Formula, Symmetry, Method, Reflectance (λ = 450 nm) [%], Reflectance (λ = 550 nm) [%], Reflectance (λ = 633 nm) [%], Reflectance (λ = 650 nm) [%]
Sr4Cu2Al3, C2/m, r2SCAN, 47, 55, 61, 62
Pd5AgSi, P4/mmm, r2SCAN, 53, 56, 59, 59